LaPdCu4 in F-43m, H_i defect by r²SCAN -> H–host binding energy for a single guest atom 0.18 eV, effective volume of one added hydrogen atom 3.6 Å^3, M_tot(host cell + one H atom) − M_tot(host cell) 0.00 μB
GdNiAl in P-62m, H_i defect by r²SCAN -> H–host binding energy for a single guest atom 0.60 eV, effective volume of one added hydrogen atom 4.0 Å^3, M_tot(host cell + one H atom) − M_tot(host cell) -0.08 μB
SrSmAl6 in P-6m2, H_i defect by r²SCAN (remark: 4f moments left out) -> H–host binding energy for a single guest atom 0.15 eV, effective volume of one added hydrogen atom -1.4 Å^3, M_tot(host cell + one H atom) − M_tot(host cell) 0.00 μB
ScMg2 in P4/nmm, interstitial H by r²SCAN -> H–host binding energy for a single guest atom 1.09 eV, effective volume of one added hydrogen atom 1.9 Å^3, M_tot(host cell + one H atom) − M_tot(host cell) -0.53 μB